{"formula": "ordered GeS₁.₅Te₀.₅", "sg": "P3m1, trigonal", "xc": "rVV10", "remark": "without LO-TO splitting", "highest Γ-point phonon frequency [1/cm]": 358}
{"formula": "MgScCo₄", "sg": "F-43m, cubic", "xc": "r²SCAN+rVV10", "cell volume per atom [A^3/atom]": 13.3}
{"formula": "CsCd₂BO₃Cl₂", "sg": "R32, rhombohedral", "xc": "r²SCAN+D3(BJ)", "cell volume per atom [A^3/atom]": 26.5}
{"formula": "ordered Ge₀.₃Si₀.₇", "sg": "Imm2, orthorhombic", "case": "+1% axial strain in the [010] direction", "xc": "SevenNet-l3i5 (machine-learned potential)", "cell volume per atom [A^3/atom]": 21.5}